V-W-Cr compound V₅WCr₄ [P4/mmm, tetragonal]; r²SCAN; elastic shear modulus: 64.9 GPa; elastic modulus (E): 170 GPa; lateral contraction ratio ν: 0.31; theoretical density: 8.19 g/cm^3; bulk modulus under hydrostatic loading: 148 GPa; universal anisotropy index A^U: 0.91
Sc-Co-Ga compound Sc₂Co₃Ga₄ [Fmmm, orthorhombic]; r²SCAN; Ga 4p electron count per atom (filled states): 2.4; occupied Ga 4p band center relative to the Fermi level: -3.68 eV